DFT results

Within r²SCAN, SnRbCsClI5 (space group Imm2) is found to have a ΔEf of -1.28 eV atom⁻¹.
NiPtGeSi (space group Pm) ((001) in-plane biaxial strain of +1.5%) was studied in GGA-PBEsol, where its near-Fermi-level density of states (DOS, window half-width ≈ 0.2 eV) equals 0.341 states/eV per atom.
Within GGA-PBE, ZrVC2 (space group P4/mmm) is found to have a Debye temperature ΘD from the average sound velocity of 773.8 K.
Ni3Pt2Fe (space group P4/mmm) ((001) in-plane biaxial strain of -2%) was studied in PET-OMat-S (machine-learned potential), where its E_strained − E_unstrained equals 7.299 meV/atom and its mean in-plane stress (negative in compression) equals -4.902 GPa.